Computed values

Task: estimate the rev-vdW-DF2//r2SCAN+rVV10 result for the reaction OH(surface) + HCl(g) → Cl(surface) + H2O(g) on hydroxylated bixbyite In$_2$O$_3$ (111) surface, bridging OH density 3.4 nm⁻², following replacement of 2.3 OH nm⁻² by Cl (lateral cell area of 1.78 nm²) (remark: not checked against measurements).
Answer: mean reaction energy (from zero up to this coverage) -0.82 eV and mean reaction energy (from 1.1 per nm² up to this coverage) -0.70 eV

Q: What does r2SCAN ΔSCF give for an O atom (neighbours In at 2.03 Å (which has 5 O), In at 2.07 Å (6 O), In at 2.09 Å (5 O)) in amorphous In-Ga-Zn-O (In:Ga:Zn = 3:2:1) (undefected host, quenched structure no. 1) (remark: not checked against measurements; a learned potential made the glass)?
A: The core-level O 1s binding-energy shift (relative to its element's mean in the defect-free film) is -0.43 eV.

Q: What does r2SCAN on HSE06 geometries give for a nitrogen-on-silicon antisite defect in β-Si$_3$N$_4$ (P6$_3$/m, #176) (charge 0, spin 1/2, about C1 symmetry, nucleus: N with 2 Si at 1.64 Å, 2.31 Å from the atom with the most spin) (remark: in a test radical the isotropic part was over 25% off the all-electron value)?
A: The isotropic ¹⁴N hyperfine coupling a is 48.0 MHz and the axial ¹⁴N hyperfine coupling b (A∥ = a + 2b) is 9.08 MHz.

Task: estimate the ωB97M-V/SMD//B3LYP-D4 result for the aqueous cleavage of the Si-O bond of Si(CH3)3-OSi(OH)3 (a cluster model of a silylated oxide or low-k film) by F⁻ with NH4⁺ (microsolvated by 3 additional H2O, c(preassociated etchant) = 1 mol/L, associative path) (remark: this method missed its lab check).
Answer: gas-phase electronic part of the Gibbs energy barrier at 25 °C -9.0 kJ/mol, continuum solvation part of the Gibbs energy barrier at 25 °C 22.1 kJ/mol, zero-point part of the Gibbs energy barrier at 25 °C 12.5 kJ/mol, thermal enthalpy part of the Gibbs energy barrier at 25 °C -3.1 kJ/mol and entropic (-TΔS) part of the Gibbs energy barrier at 25 °C 63.3 kJ/mol

Task: estimate the r2SCAN with HSE06 band edges result for a carbon substitutional on copper in Cu2 O1 (Pn$\bar{3}$m, #224) (μ_C − μ_C(elemental) = 0 eV, μ_Cu − μ_Cu(elemental) = 0 eV) (remark: not checked against measurements).
Answer: formation energy with Fermi level at valence band top (charge +1) 2.67 eV

Task: estimate the binary-encounter-Bethe (BEB) theory on Hartree-Fock orbitals with an ωB97M-V threshold result for gaseous RhFCl (name: chlorofluororhodium) (remark: not checked against measurements; Hartree-Fock's electronic state may differ from DFT's).
Answer: electron-impact ionization rate coefficient (Maxwellian electrons, kT = 2 eV) 1.6e-16 m³/s, electron-impact ionization rate coefficient (Maxwellian electrons, kT = 3 eV) 1.4e-15 m³/s, electron-impact ionization rate coefficient (Maxwellian electrons, kT = 5 eV) 1e-14 m³/s and electron-impact ionization rate coefficient (Maxwellian electrons, kT = 10 eV) 5.5e-14 m³/s

Task: estimate the r2SCAN meta-GGA result for an O atom (of a hydroxyl; neighbours In at 2.14 Å (which has 6 O), In at 2.24 Å (6 O), In at 2.31 Å (5 O); H at 0.971 Å; 0.97 Å from the defect) at interstitial H (charge -1; as a hydroxyl; nearest metals In at 2.4 Å, In at 2.7 Å, In at 2.7 Å, In at 2.8 Å and In at 3.0 Å) in amorphous In-Ga mixed oxide with a molar In-to-Ga ratio of 1:2 (remark: not checked against measurements; a learned potential made the glass; it may ionize in a larger cell; metals trap two of the electrons, and in HSE06 such forms are almost never as stable as charge +1; includes a lasting rearrangement of the glass; without the cell's charged background, about 0.2 eV higher per unit of positive charge; with the core hole its sign may differ).
Answer: initial-state O 1s binding-energy shift (relative to its element's mean in the defect-free film) 0.62 eV and initial-state O 1s binding-energy shift (relative to the same atom without the defect) 0.65 eV

Q: What does ωB97M-V//r2SCAN+rVV10 give for the reaction SnH4(g) + H* → SnH3* + H2(g) (exchange with a surface group; the molecule's Sn atom gives one of its own H atoms to the leaving group, and takes the surface's) at a surface Si atom on H/Si(001)-(2×1) (2.36 nm² slab cell) (remark: not checked against measurements)?
A: The activation barrier (from the adsorbed state) is 2.30 eV, the transition-state energy (relative to the separated reactants) is 1.98 eV, the reverse barrier (from the adsorbed products) is 2.45 eV and the overall barrier (largest rise from any state to a later one, desorption included) is 2.30 eV.

Q: What does DFT (PBEsol) give for TiO$_2$ in the rutile structure with Ti partially replaced by In and P (1 and 1, respectively, in 8 formula units) (lowest-energy configuration found, relaxed to zero stress, space group Cm, parent rutile axes with a ≤ b) (remark: not checked against measurements)?
A: The lattice constant a is 4.631 Å, the lattice constant b is 4.631 Å, the lattice constant c is 2.945 Å, the volume per formula unit is 31.55 Å³ and the largest deviation of a cell angle from 90° is 2.2 degrees.

Q: What does r2SCAN-D4//ωB97X-D3(BJ) (ωB97X-V for some structures) give for an intermediate in the gas-phase exchange of ligands between MoF$_5$ and BH$_3$ to give MoHF$_4$ and BH$_2$F (doublet, with both the old and the new bonds) (remark: not checked against measurements)?
A: The enthalpy at 298 K relative to the separated reactants is -84.5 kJ/mol.

Q: What does r2SCAN meta-GGA give for a Ga atom (bonded to 4 O; 3.94 Å from the defect) at an O vacancy holding two H (charge 0; as two H on metals; the missing O was bonded to 2 Ga and 1 Zn; nearest metals Ga at 1.7 Å, Ga at 1.9 Å, Zn at 3.4 Å, In at 3.9 Å and Ga at 4.1 Å) in amorphous InGaZnO$_4$ with a low mass density of 5.24 g cm⁻³ (remark: such values missed their lab check; a learned potential made the glass)?
A: The quadrupole coupling C_Q of ⁷¹Ga is -13.7 MHz and the field-gradient asymmetry η is 0.70.

Q: What does r2SCAN on r2SCAN+rVV10 geometries give for a Ru atom (bonded to 7 C) of intact adsorbed tricarbonyl(2,3-dimethylbutadiene)ruthenium on TiN(100) (clean surface) (surface coverage 0.86 nm⁻²)?
A: The Bader charge of Ru (ground state) is 0.68 e, the Bader charge of Ru (with the core hole, counting its charge) is 0.29 e and the adsorbate's gain of Bader electrons with the core hole (which overstates the charge transfer) is 0.78.